harmonic transition-state theory on rev-vdW-DF2 predicts that the reaction Ru(dmbd)(CO)3* → Ru(dmbd)(CO)2* + CO* on Ru(0001) precovered with 10.1 H per nm² (1.59 nm² cell, dmbd: 2,3-dimethylbutadiene) (remark: this method missed its lab check on clean surfaces' barriers; a ligand is bound by another atom than usual; the search may have missed a lower arrangement of the layer; may be too fast, as any rise to the separated fragments isn't counted) has a 200 °C forward rate constant, log10(k/s⁻¹) of 11.1, a 300 °C forward rate constant, log10(k/s⁻¹) of 11.5 and a 400 °C forward rate constant, log10(k/s⁻¹) of 11.8.
harmonic transition-state theory on RPBE//rev-vdW-DF2 gives the reaction SiH2SiH2* → 2 SiH2* on Ni-terminated δ-Ni2Si(100) (axes b < a < c) precovered with 2.9 PF3 per nm² (lateral cell area: 1.05 nm²) (remark: the layer rearranges into a higher form than its reference, and a lower one may exist; an earlier saddle may be higher) a 200 °C forward rate constant, log10(k/s⁻¹) of 1.4, a 300 °C forward rate constant, log10(k/s⁻¹) of 3.5, a 400 °C forward rate constant, log10(k/s⁻¹) of 4.9 and a log10 of the reverse rate constant in s⁻¹ at 300 °C, per site at unit coverages of 4.9.
harmonic transition-state theory on rev-vdW-DF2 predicts that the reaction CH3OH* → CH2OH* + H* on Ir(111) precovered with 3.1 acac per nm² (1.61 nm² cell, acac: acetylacetonate) (remark: this method missed its lab check on clean surfaces' barriers; the layer has a lower arrangement that the search missed; the search may have missed a lower arrangement of the layer) has a 200 °C forward rate constant, log10(k/s⁻¹) of -2.5, a 300 °C forward rate constant, log10(k/s⁻¹) of -0.3, a 400 °C forward rate constant, log10(k/s⁻¹) of 1.3 and a base-10 logarithm of the reaction probability per incident gas molecule at 300 °C, if not blocked by the layer of -12.6.
harmonic transition-state theory on RPBE//rev-vdW-DF2 predicts that the dissociation of adsorbed CH₂OH into adsorbed CH₂ and OH on the Al-terminated Ni₂Al₃(101̄1) surface has a 200 °C forward rate constant, log10(k/s⁻¹) of 8.5, a 300 °C forward rate constant, log10(k/s⁻¹) of 9.4, a 400 °C forward rate constant, log10(k/s⁻¹) of 10.1 and a log10 of the reverse rate constant in s⁻¹ at 300 °C, per site at unit coverages of -7.4.
harmonic transition-state theory on optB88-vdW//rev-vdW-DF2 predicts that the reaction SiHCl3* → SiHCl2* + Cl* on Si-terminated C54-TiSi2(111) precovered with 10.3 Cl per nm² (1.36 nm² cell) (remark: the same calculation in rev-vdW-DF2 missed its lab check on clean surfaces' barriers; the surface itself rearranges; the layer rearranges into a lower form than its reference; the layer has a lower arrangement that the search missed; counts from the reactant's rearranged layer; the top may be too high, as its layer is in a higher form than the reactant's; may include a further rebuilding of the surface) has a 200 °C forward rate constant, log10(k/s⁻¹) of -13.0, a 300 °C forward rate constant, log10(k/s⁻¹) of -8.8 and a 400 °C forward rate constant, log10(k/s⁻¹) of -5.8.
harmonic transition-state theory on r2SCAN+rVV10//rev-vdW-DF2 gives PH₃* → PH₂* + H* on the Mo/Si-terminated (110) surface of tetragonal MoSi₂ (remark: the same calculation in rev-vdW-DF2 missed its lab check on barriers) a 200 °C forward rate constant, log10(k/s⁻¹) of 3.6, a 300 °C forward rate constant, log10(k/s⁻¹) of 5.1, a 400 °C forward rate constant, log10(k/s⁻¹) of 6.1, a log10 of the reverse rate constant in s⁻¹ at 300 °C, per site at unit coverages of 6.2 and a log10 of the probability of reaction per surface impingement from the gas at 300 °C of 0.0.
harmonic transition-state theory on RPBE//rev-vdW-DF2 gives the reaction Al(CH3)Cl2* → AlCl2* + CH3* on Al/Cu-terminated η2-CuAl(001) (axes b < c < a) a 200 °C forward rate constant, log10(k/s⁻¹) of 5.4, a 300 °C forward rate constant, log10(k/s⁻¹) of 6.7, a 400 °C forward rate constant, log10(k/s⁻¹) of 7.6, a log10 of the reverse rate constant in s⁻¹ at 300 °C, per site at unit coverages of 10.3 and a log10 of the probability of reaction per surface impingement from the gas at 300 °C of -0.4.
harmonic transition-state theory on optB88-vdW//rev-vdW-DF2 gives the dissociation of adsorbed CH₃NC(CH₃)O into adsorbed CH₃CNCH₃ and O on Cu(111) (remark: the same calculation in rev-vdW-DF2 missed its lab check on barriers) a 200 °C forward rate constant, log10(k/s⁻¹) of -6.5, a 300 °C forward rate constant, log10(k/s⁻¹) of -3.2, a 400 °C forward rate constant, log10(k/s⁻¹) of -0.9 and a log10 of the reverse rate constant in s⁻¹ at 300 °C, per site at unit coverages of 7.6.
harmonic transition-state theory on rev-vdW-DF2 gives CH₃CCHCCH₃* → CH₃CCHCCH₂* + H* on θ-CuAl₂(101) (Al/Cu-terminated) (remark: this method missed its lab check on barriers; the surface itself rearranges) a 200 °C forward rate constant, log10(k/s⁻¹) of 3.8, a 300 °C forward rate constant, log10(k/s⁻¹) of 5.4 and a 400 °C forward rate constant, log10(k/s⁻¹) of 6.5.
harmonic transition-state theory on RPBE//rev-vdW-DF2 gives the elementary step HCOOH(ad) → COOH(ad) + H(ad) on acac-modified Rh(111) (ligand density 1.9 nm⁻²) (1.57 nm² cell, acac: acetylacetonate) a 200 °C forward rate constant, log10(k/s⁻¹) of 6.2, a 300 °C forward rate constant, log10(k/s⁻¹) of 7.3, a 400 °C forward rate constant, log10(k/s⁻¹) of 8.1 and a log10 of the reverse rate constant in s⁻¹ at 300 °C, per site at unit coverages of 1.7.
harmonic transition-state theory on optB88-vdW//rev-vdW-DF2 predicts that the reaction MoCl₄* + B* → MoCl₃* + BCl* on Mo(321) precovered with 16.2 B per nm² (lateral cell area: 1.11 nm²) (remark: the same calculation in rev-vdW-DF2 missed its lab check on clean surfaces' barriers; a pose with a barely broken bond is lower; an adsorbed state may be short-lived; it may split as it lands; the search may have missed a lower arrangement of the layer; only an estimate, as no saddle converged; may be too fast, as any rise to the separated fragments isn't counted) has a 200 °C forward rate constant per site at unit coverages, log10(k/s⁻¹) of 12.8, a 300 °C forward rate constant per site at unit coverages, log10(k/s⁻¹) of 12.8 and a 400 °C forward rate constant per site at unit coverages, log10(k/s⁻¹) of 12.9.
harmonic transition-state theory on optB88-vdW//rev-vdW-DF2 gives OH* → H* + O* on Si-terminated Mo₃Si(110) with 17.7 O/nm² preadsorbed (lateral cell area: 1.35 nm²) (remark: the same calculation in rev-vdW-DF2 missed its lab check on clean surfaces' barriers; the surface itself rearranges; the layer rearranges into a lower form than its reference; the layer has a lower arrangement that the search missed; the barrier may be too high, as the path starts above the reactants' lowest state; counts from the reactant's rearranged layer; the top may be too high, as its layer is in a higher form than the reactant's; may include a further rebuilding of the surface; may be too fast, as any rise to the separated fragments isn't counted) a 200 °C forward rate constant, log10(k/s⁻¹) of -16.1, a 300 °C forward rate constant, log10(k/s⁻¹) of -11.1 and a 400 °C forward rate constant, log10(k/s⁻¹) of -7.6.